Calculated properties

Calculations on a K_i^0 center in rubidium potassium lanthanum bromide RbK2LaBr6 [R3] (supercell size: 40 atoms) with RS-DDH yield a computed widest gap near the Fermi level of 5.359 eV, a computed gap between filled and empty levels of 1.728 eV, a net spin moment of the cell of 1 μB and a largest spin moment on one atom of 0.466 μB. Calculations on the (001) surface of AuAlS2 [C2/c] (8.8 Å film) with rev-vdW-DF2 yield an ionization potential of 6.0 eV. Calculations on Zn substituting for Cd (site 3 of 3) in CuCd6InO8 [P-42m] (1 in 12) with PBEsol+DMFT yield a largest lasting moment of a d shell in the paramagnet of 0.001 μB and a largest instantaneous moment of a d shell of 0.169 μB. With r2SCAN+SOC, we obtain for the (100) facet of C11b molybdenum digermanide (8.2 Å thick) a work function of 4.7 eV.